Mn1 Ni3 Pd1 [No. 8] was studied in GAM, where its magnetic moment per atom equals 1.2 μB per atom.

Within rev-vdW-DF2, ordered MnBr0.5I2.5 [No. 38] is found to have a magnetic moment per atom of 1.0 μB per atom.

CrPdAs [Pnma] was studied in mBEEF, where its magnetic moment per atom equals 1.1 μB per atom.

Br6 Mn2 Pb1 [No. 12] was studied in r²SCAN+D3(BJ), where its magnetic moment per atom equals 1.1 μB per atom.

The (001) facet of Cu1 Ni1 [No. 12] (thickness t = 11.5 Å) was studied in DFT (PBEsol), where its magnetic moment per atom equals 0.1 μB per atom.

Al8 Hf1 Mn4 Sc1 [No. 123] was studied in DFT (r2SCAN), where its magnetic moment per atom equals 0.7 μB per atom.

Within DFT (PBEsol), Au3 Ti2 [No. 139] is found to have a magnetic moment per atom of 0.1 μB per atom.

The (010) facet of Fe1 Ni6 Pd2 [No. 12] (thickness t = 5.3 Å) was studied in DFT (PBEsol), where its magnetic moment per atom equals 0.9 μB per atom.

Within DFT (PBEsol), O4 Ti1 V1 [No. 51] is found to have a magnetic moment per atom of 0.2 μB per atom.

Within DFT (PBEsol), Ir2 O12 Y5 [No. 12] is found to have a magnetic moment per atom of 0.0 μB per atom.

Gd1 O2 [No. 12] was studied in rMS-RPBEl, where its magnetic moment per atom equals 2.3 μB per atom.

Ba1 Ir1 O6 Pd1 [No. 149] was studied in hybrid DFT (HSE06), where its magnetic moment per atom equals 0.3 μB per atom.

The (0001) facet of Co3 Nb1 [No. 166] (thickness t = 8.2 Å) was studied in DFT (r2SCAN), where its magnetic moment per atom equals 0.6 μB per atom.

The (010) surface of PtNi2 [C2/m] (7.3 Å film) was studied in EV93, where its magnetic moment per atom equals 0.6 μB per atom.

Co1 Hf2 Ir2 Ni1 Zr2 [No. 115] was studied in hybrid DFT (HSE06), where its magnetic moment per atom equals 0.3 μB per atom.

The (100) surface of Ti4MnBi2 [I4/mcm] (10.4 Å film) was studied in rMS-RPBEl, where its magnetic moment per atom equals 0.1 μB per atom.